Compound  Symmetry  System  Theory  Remark  Cell volume per atom [A^3/atom]
LiMnSbO  Pmma  -  GGA-PBEsol  -  15.8
cubic Cd₆SiO₈  Fm3̄m  external pressure of 2 GPa  r²SCAN  -  13.0
monoclinic W₅Al  C2/m  -  r²SCAN  -  15.7
orthorhombic InAuNi  Imma  -  SevenNet-0 (machine-learned potential)  doubtful: it relaxed to a cell whose proportions differ from the given one's by over 8%  18.4